Simulation summary

crystal, system, functional, remark, result
the aqueous cleavage of the Ge-N bond of Ge(OH)3-NHGeH3 (a cluster model of germanium oxynitride) by OH⁻, "3 further explicit waters, etchant at 1 mol/L, associative path", r2SCAN-D4/SMD//B3LYP-D4, this method missed its lab check; the change with temperature is unreliable, log10(k_Eyring/s⁻¹) per bond at 80 °C with 1 mol/L etchant 7.8
HF2⁻ attack on SiH2(OSiH3)–OSiH3 (molecular model of HSQ) in water with cleavage of the Si–O bond, "with 3 extra explicit water molecules and 1 M etchant, via an associative route", r2SCAN-D4/SMD//B3LYP-D4, this method missed its lab check; the change with temperature is unreliable, log10(k_Eyring/s⁻¹) per bond at 80 °C with 1 mol/L etchant 4.7
aqueous cleavage of the Si-H bond of Si(SiH3)3-H (a cluster model of silicon) by acid hydrolysis with H3O⁺, "direct reaction in 1 M etchant without forming an adduct, 3 extra explicit solvent waters", PBE0-D3(BJ)/SMD//B3LYP-D4, "this method missed its lab check; the change with temperature is unreliable; probably too high, as the hydronium must stay beside the bond", log10(k_Eyring/s⁻¹) per bond at 80 °C with 1 mol/L etchant -7.8; log10(k_Eyring/s⁻¹) per bond at 160 °C with 1 mol/L etchant -5.5
breaking of the silicon-silicon bond in Si(SiH3)(OH)F-SiH3 (a molecular model of silicon) by the HF2⁻ ion in water, "with 3 extra explicit water molecules and 1 M etchant, via an associative route", ωB97M-V/C-PCM//B3LYP-D4, this method missed its lab check; the change with temperature is unreliable, log10(k_Eyring/s⁻¹) per bond at 80 °C with 1 mol/L etchant 3.8
Ge-O bond-breaking step for Ge (cluster model GeH(GeH3)2-OH) reacting with HCl in water, "3 more waters included explicitly, 1 mol dm⁻³ etchant with its components already associated, proceeds associatively", LC-ωPBE-D3(BJ)/SMD//B3LYP-D4, this method missed its lab check; the change with temperature is unreliable, decadic logarithm of the Eyring–Polanyi rate per bond in s⁻¹ at 80 °C with the pre-formed etchant complex at 1 mol dm⁻³ 8.6
Al–N scission by 2 HF(aq) in the Al(OH)2(H2O)-NHAl(OH)2(H2O) cluster representing AlN, "3 more waters included explicitly, 1 mol dm⁻³ etchant with its components already associated, metal first takes up the new ligand", r2SCAN-D4/SMD//B3LYP-D4, "this method missed its lab check; the change with temperature is unreliable; rough, as its top isn't a saddle; the metal has fewer neighbors than in many solids, so may react far more easily than its film; the metal may hold too few waters; ωB97M-V's barriers on metals are below measured ones; forms with a further bridge, which can be much lower, were left out", decadic logarithm of the Eyring–Polanyi rate per bond in s⁻¹ at 80 °C with the pre-formed etchant complex at 1 mol dm⁻³ 5.0
reaction of the HF2⁻ ion with GeH2(SiH3)-H (a cluster model of SiGe) in water that breaks the Ge-H bond, "direct reaction in 1 M etchant without forming an adduct, 3 extra explicit solvent waters", PBE0-D3(BJ)/SMD//B3LYP-D4, this method missed its lab check; the change with temperature is unreliable; ωB97M-V's barriers for Ge and SiGe are far above those from measured etch rates, log10(k_Eyring/s⁻¹) per bond at 80 °C with 1 mol/L etchant -7.3
aqueous oxidation of the Si-Si bond of SiH2-SiH2 in the ring SiH2(SiH2)4 (a cluster model of amorphous silicon) by HO2⁻, "3 additional explicit water molecules, 1 M etchant, stepwise oxidation", r2SCAN-D4/SMD//B3LYP-D4, this method missed its lab check; the change with temperature is unreliable, log10(k_Eyring/s⁻¹) per bond at 80 °C with 1 mol/L etchant 7.5
reaction in which peracetic acid oxidizes the Ge–Si bond of the SiGe model cluster GeH(SiH3)(OH)–SiH3 in water, "3 additional explicit water molecules, 1 M etchant, stepwise oxidation", r2SCAN-D4/SMD//B3LYP-D4, this method missed its lab check; the change with temperature is unreliable; ωB97M-V's barriers for Ge and SiGe are far above those from measured etch rates, log10(k_Eyring/s⁻¹) per bond at 80 °C with 1 mol/L etchant 1.2
aqueous-phase reaction of H2O with SiH(SiH3)(OH)-SiH3 (Si cluster model) that breaks the Si-Si bond, "in neat water with 3 additional explicit waters, associative route", ωB97M-V/C-PCM//B3LYP-D4, this method missed its lab check; the change with temperature is unreliable, log10(k_Eyring/s⁻¹) per bond at 80 °C in pure water -4.9; log10(k_Eyring/s⁻¹) per bond at 160 °C in pure water -3.1
the aqueous cleavage of the Si-N bond of Si(NH2)3-NHSiH3 (a cluster model of silicon nitride) by water (helped by H3PO4), "3 further explicit waters, etchant at 1 mol/L, associative path", r2SCAN-D4/SMD//B3LYP-D4, "this method missed its lab check; the change with temperature is unreliable; probably overstates the barrier, as another protonated group would leave first; ωB97M-V's Si-N barriers are far below those from measured etch rates", log10(k_Eyring/s⁻¹) per bond at 80 °C with 1 mol/L etchant 1.8; log10(k_Eyring/s⁻¹) per bond at 160 °C with 1 mol/L etchant 4.0
the aqueous cleavage of the Si-Cl bond of Si(OSiH3)3-Cl (a cluster model of SiO2 with leftover Cl) by HF, "3 further explicit waters, etchant at 1 mol/L, direct path with no adduct", PBE0-D3(BJ)/SMD//B3LYP-D4, this method missed its lab check; the change with temperature is unreliable, log10(k_Eyring/s⁻¹) per bond at 80 °C with 1 mol/L etchant 2.6
aqueous cleavage of the B-O bond of [B(OH)3-OSiH3]⁻ (a cluster model of borosilicate glass) by water (helped by H3PO4), "dissociative mechanism, 3 additional explicit waters, etchant concentration 1 mol/L", PBE0-D3(BJ)/SMD//B3LYP-D4, this method missed its lab check; the change with temperature is unreliable, log10(k_Eyring/s⁻¹) per bond at 80 °C with 1 mol/L etchant 5.7; log10(k_Eyring/s⁻¹) per bond at 160 °C with 1 mol/L etchant 6.9
Ge–Ge bond scission by H2F3⁻ in water for the germanium model cluster Ge(GeH3)(OH)2–GeH3, "with 3 extra explicit water molecules and 1 M etchant, via an associative route", r2SCAN-D4/SMD//B3LYP-D4, this method missed its lab check; the change with temperature is unreliable; ωB97M-V's barriers for Ge and SiGe are far above those from measured etch rates, log10(k_Eyring/s⁻¹) per bond at 80 °C with 1 mol/L etchant -4.9
the aqueous cleavage of the Si-Ge bond of Si(GeH3)2(OH)-GeH3 (a cluster model of SiGe) by F⁻, "3 further explicit waters, etchant at 1 mol/L, associative path", PBE0-D3(BJ)/SMD//B3LYP-D4, this method missed its lab check; the change with temperature is unreliable; ωB97M-V's barriers for Ge and SiGe are far above those from measured etch rates, log10(k_Eyring/s⁻¹) per bond at 80 °C with 1 mol/L etchant 3.2
HF2⁻-mediated Sn–O bond scission in the SnO2 model cluster Sn(OH)3-OSn(OH)3 in water, "1 further explicit water, etchant at 1 mol/L, a path on which the metal first binds the new group", ωB97M-V/C-PCM//B3LYP-D4, "this method missed its lab check; the change with temperature is unreliable; the metal has fewer neighbors than in many solids, so may react far more easily than its film; the metal may hold too few waters; with so few waters the separated reactants lie too high, so the etchant seems too reactive; ωB97M-V's barriers on metals are below measured ones; forms with a further bridge, which can be much lower, were left out", log10(k_Eyring/s⁻¹) per bond at 80 °C with 1 mol/L etchant 5.0
aqueous cleavage of the Al-O bond of Al(OH)2(H2O)-OSi(OH)3 (a cluster model of a silicate of Al) by acid hydrolysis with H3O⁺, "explicit solvation by 3 extra waters, 1 molar etchant, hydrolytic mechanism", ωB97M-V/C-PCM//B3LYP-D4, "this method missed its lab check; the change with temperature is unreliable; the metal has fewer neighbors than in many solids, so may react far more easily than its film; the metal may hold too few waters; ωB97M-V's barriers on metals are below measured ones; forms with a further bridge, which can be much lower, were left out", log10(k_Eyring/s⁻¹) per bond at 80 °C with 1 mol/L etchant 7.5; log10(k_Eyring/s⁻¹) per bond at 160 °C with 1 mol/L etchant 7.5
the aqueous cleavage of the Si-N bond of Si(NH2)3-NHSi(CH3)3 (a cluster model of SiCN) by OH⁻, "3 further explicit waters, etchant at 1 mol/L, associative path", r2SCAN-D4/SMD//B3LYP-D4, this method missed its lab check; the change with temperature is unreliable; ωB97M-V's Si-N barriers are far below those from measured etch rates, log10(k_Eyring/s⁻¹) per bond at 80 °C with 1 mol/L etchant 0.8
"attack of aqueous F⁻, accompanied by NH4⁺, that breaks the Si–Si bond of the Si cluster model Si(SiH3)F2-SiH3", "3 more waters included explicitly, 1 mol dm⁻³ etchant with its components already associated, proceeds associatively", PBE0-D3(BJ)/SMD//B3LYP-D4, this method missed its lab check; the change with temperature is unreliable, decadic logarithm of the Eyring–Polanyi rate per bond in s⁻¹ at 80 °C with the pre-formed etchant complex at 1 mol dm⁻³ 2.0
reaction of Sn(OH)3–OSn(OH)3 (model compound for SnO2) with HF and the H3O⁺ ion that cleaves the Sn–O linkage in water, "3 more waters included explicitly, 1 mol dm⁻³ etchant with its components already associated, metal first takes up the new ligand", r2SCAN-D4/SMD//B3LYP-D4, "this method missed its lab check; the change with temperature is unreliable; the metal has fewer neighbors than in many solids, so may react far more easily than its film; the metal may hold too few waters; ωB97M-V's barriers on metals are below measured ones; forms with a further bridge, which can be much lower, were left out", decadic logarithm of the Eyring–Polanyi rate per bond in s⁻¹ at 80 °C with the pre-formed etchant complex at 1 mol dm⁻³ 6.3
reaction of GeH3-H with F⁻ in water that breaks the Ge–H bond, "direct reaction in 1 M etchant without forming an adduct, 3 extra explicit solvent waters", DLPNO-CCSD(T)/CBS//B3LYP-D4 plus ωB97M-V/SMD solvation, this method missed its lab check; the change with temperature is unreliable; ωB97M-V's barriers for Ge and SiGe are far above those from measured etch rates, log10(k_Eyring/s⁻¹) per bond at 80 °C with 1 mol/L etchant -15.8
"acidic Si–O hydrolysis (cluster: Si(OH)3-OSiH3, model for: SiO2, etchant: aq. H3O⁺)", "no further explicit waters, etchant at 1 mol/L, associative path", PBE0-D3(BJ)/SMD//B3LYP-D4, "this method missed its lab check; the change with temperature is unreliable; with so few waters the separated reactants lie too high, so the etchant seems too reactive", log10(k_Eyring/s⁻¹) per bond at 80 °C with 1 mol/L etchant 0.6; log10(k_Eyring/s⁻¹) per bond at 160 °C with 1 mol/L etchant 1.9
"Si–O bond-breaking reaction in NH3-assisted aqueous hydrolysis of a low-k organosilicate, modeled by the Si(OSiH3)2(CH3)-OSiH3 cluster", "with 3 extra explicit water molecules and 1 M etchant, via an associative route", r2SCAN-D4/SMD//B3LYP-D4, this method missed its lab check; the change with temperature is unreliable, log10(k_Eyring/s⁻¹) per bond at 80 °C with 1 mol/L etchant 1.1
OH⁻-mediated Si–Ge bond scission in the SiGe model cluster SiH2(OH)-Ge(GeH3)3 in water, "with 3 extra explicit water molecules and 1 M etchant, via an associative route", PBE0-D3(BJ)/SMD//B3LYP-D4, this method missed its lab check; the change with temperature is unreliable; ωB97M-V's barriers for Ge and SiGe are far above those from measured etch rates, log10(k_Eyring/s⁻¹) per bond at 80 °C with 1 mol/L etchant 3.9